Formula	Space group	Method	Remark	Result
monoclinic NaCd$_{2}$AlSe$_{3}$S	Cm	MACE-MPA-0+D3(BJ) (machine-learned potential)	-	polycrystalline shear modulus in the Voigt-Reuss-Hill approximation 8.83 GPa; Young's modulus E in the Hill approximation 24.35 GPa; Hill-averaged Poisson ratio 0.379; longitudinal wave velocity of the polycrystalline aggregate 3.246 km s⁻¹; isotropic aggregate V$_{S}$ 1.431 km s⁻¹; Θ$_{D}$ (elastic) 162.0 K
cubic Mg$_{2}$YAg	F$\bar{4}$3m	SevenNet-l3i5 (machine-learned potential)	-	polycrystalline shear modulus in the Voigt-Reuss-Hill approximation 18.65 GPa; Young's modulus E in the Hill approximation 49.18 GPa; elastic stiffness coefficient c$_{11}$ 58.44 GPa; elastic stiffness coefficient c$_{12}$ 38.62 GPa; elastic stiffness coefficient c$_{44}$ 28.44 GPa; Hill-averaged Poisson ratio 0.319
trigonal Hf$_{2}$TiGeC$_{4}$	P3m1	MACE-MPA-0+D3(BJ) (machine-learned potential)	doubtful: it relaxed to a cell whose proportions differ from the given one's by over 8%	polycrystalline shear modulus in the Voigt-Reuss-Hill approximation 36.15 GPa; Young's modulus E in the Hill approximation 99.27 GPa; elastic stiffness coefficient c$_{11}$ 237.2 GPa; elastic stiffness coefficient c$_{12}$ 176.0 GPa; elastic stiffness coefficient c$_{13}$ 105.4 GPa; elastic stiffness coefficient c$_{33}$ 110.3 GPa
TiAuGa	F-43m	PBEsol	-	polycrystalline shear modulus in the Voigt-Reuss-Hill approximation 50.08 GPa; Young's modulus E in the Hill approximation 133.5 GPa; elastic stiffness coefficient c$_{11}$ 173.1 GPa; elastic stiffness coefficient c$_{12}$ 112.9 GPa; elastic stiffness coefficient c$_{44}$ 70.46 GPa